DFT results

Q: What does vdW-DF give for the (110) surface of MgLaCuZn [F-43m] (9.7 Å film) (remark: doubtful: it includes the strain energy of another functional's geometry)?
A: The specific surface energy is 1.1 J m⁻².

Q: What does DFT-HSE06 give for a substitutional hafnium impurity at the lead site (HfPb) in tetragonal PbTiO$_{3}$ (1 out of 8) (remark: doubtful: it includes the strain energy of another functional's geometry)?
A: The substitution energy E$_{sub}$ is -2.1 eV.

Q: What does MS2 give for Cd4SSeTe2 [Pmmm, #47]?
A: The electronic density of states near the Fermi level (within about 0.4 eV) is 0.294 states/eV per atom.

Task: estimate the PET-MAD-S 1.6+D3(BJ) (machine-learned potential) result for a 2D sheet of triclinic ZnAs$_{2}$F$_{12}$ [P$\bar{1}$] (2L).
Answer: cleavage energy E$_{cl}$ 0.2 J m⁻²

Task: estimate the DFT-r2SCAN result for a substitutional cobalt impurity at the copper site (CoCu) in monoclinic YCu$_{4}$Ga$_{8}$ [C2/m] (1 out of 8).
Answer: electronic density of states near the Fermi level (within about 0.4 eV) 0.282 states/eV per atom

Measurements on CoPt3 (L1_2 ordered, Pm-3m) find an ordered moment of 1.64 μB (for Co, bulk, chemically ordered, polarized neutron scattering).
Q: What does r2SCAN+rVV10 give for rhombohedral CoPt$_{3}$ [R$\bar{3}$m]?
A: The electronic density of states near the Fermi level (within about 0.2 eV) is 0.947 states/eV per atom, the mean magnitude of the group velocity on the Fermi surface is 4.564 10⁵ m/s, the DOS spin polarization near E$_{F}$ is -30.59 % and the largest local magnetic moment (spin contribution) is 2.206 Bohr magnetons.

Q: What does BEEF-vdW give for a substitutional iridium impurity at the rhodium site (IrRh) in monoclinic Mg$_{2}$RhCoSb$_{2}$ [C2/c] (1 out of 4)?
A: The electronic density of states near the Fermi level (within about 0.4 eV) is 0.516 states/eV per atom, the DOS spin polarization near E$_{F}$ is 1.52 %, the total magnetic moment per cell is 3.833 Bohr magnetons and the largest local magnetic moment (spin contribution) is 0.874 Bohr magnetons.

Q: What does HLE17 give for the (11-20) surface of Zr3NbGa2C2 [P3m1] (8.1 Å film)?
A: The work function Φ is 3.3 eV.

Task: estimate the DFT-PBEsol result for a substitutional zinc impurity at the silver site (ZnAg) (site 3 of 4) in orthorhombic Ag$_{7}$Al [Pmmm] (1 out of 28).
Answer: electronic density of states near the Fermi level (within about 0.4 eV) 0.261 states/eV per atom

Task: estimate the r2SCAN+D4 result for a substitutional tellurium impurity at the bromine site (TeBr) in orthorhombic K$_{3}$F$_{2}$Br [Immm] (1 out of 5).
Answer: theoretical widest gap in the density of states around E$_{F}$ 3.319 eV and theoretical E$_{LUMO}$ − E$_{HOMO}$ 0.628 eV

Q: What does DFT-PBEsol give for a neutral vacant tantalum site (VTa) (next to 12 Fe, 1 Ga and 3 Nb) in trigonal Ta$_{2}$NbFe$_{8}$Ga [P3m1] (periodic cell with 36 atoms) (remark: doubtful)?
A: The electronic density of states near the Fermi level (within about 0.4 eV) is 1.096 states/eV per atom, the DOS spin polarization near E$_{F}$ is -2.66 % and the largest local magnetic moment (spin contribution) is 1.565 Bohr magnetons.

Task: estimate the DFT-PBEsol result for a (110)-oriented surface of orthorhombic Zr$_{3}$ZnN [Cmcm] (6.4 Å thick).
Answer: work function Φ 3.4 eV

Q: What does DFT-PBEsol give for KNaAuAsO4 [I-4] (remark: doubtful: the gap is so narrow that the bands may be inverted)?
A: The electron effective mass m* is 0.43 mₑ.

Q: What does DFT-PBEsol give for a neutral vacant oxygen site (VO) (site 4 of 5) in triclinic Fe$_{9}$O$_{10}$ [P$\bar{1}$] (periodic cell with 38 atoms) (remark: not the ground state)?
A: The electronic density of states near the Fermi level (within about 0.4 eV) is 0.688 states/eV per atom, the DOS spin polarization near E$_{F}$ is -43.21 %, the total magnetic moment per cell is 72.48 Bohr magnetons and the largest local magnetic moment (spin contribution) is 3.627 Bohr magnetons.

Q: What does HSE06@PBE give for a (110)-oriented surface of pyrite-type MgTe$_{2}$ [Pa$\bar{3}$] (5.0 Å thick)?
A: The electron affinity χ is 3.7 eV.

Task: estimate the DFT-r2SCAN result for a (110)-oriented surface of orthorhombic BaZn$_{2}$ [Imma] (6.3 Å thick).
Answer: work function Φ 2.7 eV

Task: estimate the DD-r2SCANH result for a neutral Cl-on-Pd antisite in K2PdF3Cl [Amm2] (28-atom cell).
Answer: theoretical widest gap in the density of states around E$_{F}$ 2.696 eV, theoretical E$_{LUMO}$ − E$_{HOMO}$ 1.359 eV, total magnetic moment per cell 1 Bohr magnetons and largest local magnetic moment (spin contribution) 0.289 Bohr magnetons

Task: estimate the r2SCAN+rVV10 result for a (100)-oriented surface of monoclinic BaMnAs$_{2}$O$_{8}$ [C2/m] (4.0 Å thick) (remark: not the ground state).
Answer: ionisation energy 6.5 eV

Task: estimate the SCAN+rVV10 result for a neutral gold interstitial (Au$_\text{i}$) in tetragonal BaAuAgGe$_{2}$ [I$\bar{4}$m2] (pure-element reservoirs, 25-atom supercell) (remark: doubtful: it includes the strain energy of another functional's geometry).
Answer: E$_{form}$ 1.3 eV

Task: estimate the PBEsol+D3 result for a 2D sheet of rhombohedral InSbO$_{3}$ [R$\bar{3}$] (2L).
Answer: directional harmonic mean hole mass ⟨1/m$_{h}$*⟩⁻¹ 2.055 mₑ

Task: estimate the DFT (LDA) result for the (110) surface of VRhSb [F-43m] (4.2 Å film).
Answer: magnetic moment 0.3 μB/atom

Q: What does DFT (LDA) give for tetragonal Cs$_{2}$HfBrCl$_{4}$I [I4mm]?
A: The theoretical bandgap energy is 2.9 eV.

Task: estimate the WC result for the (11-20) surface of KMnVF6 [P312] (8.2 Å film).
Answer: magnetic moment 0.8 μB/atom

Q: What does DFT-PBEsol give for Li8Pb3 [C2/m]?
A: The E$_{f}$ is -0.4 eV per atom.